{"formula": "Y2PbTe", "sg": "I41/amd", "xc": "G0W0@HSE06 with spin-orbit coupling", "inversion energy by G0W0 (negative if inverted) [eV]": 0.35, "margin of the class by G0W0 [eV]": 0.35}
{"formula": "Bi4O7", "sg": "P-1", "xc": "G0W0@HSE06 with spin-orbit coupling", "inversion energy by G0W0 (negative if inverted) [eV]": 3.03, "margin of the class by G0W0 [eV]": 3.03}
{"formula": "Ga4GeSb2Te", "sg": "I-42m", "xc": "G0W0@HSE06 with spin-orbit coupling", "inversion energy by G0W0 (negative if inverted) [eV]": 0.91, "margin of the class by G0W0 [eV]": 0.91}
{"formula": "Li2AuBi", "sg": "F-43m", "xc": "G0W0@HSE06 with spin-orbit coupling", "inversion energy by G0W0 (negative if inverted) [eV]": -2.83, "margin of the class by G0W0 [eV]": 2.02}
{"formula": "In2Te2Se", "sg": "R-3m", "xc": "G0W0@HSE06 with spin-orbit coupling", "inversion energy by G0W0 (negative if inverted) [eV]": 0.20, "margin of the class by G0W0 [eV]": 0.20}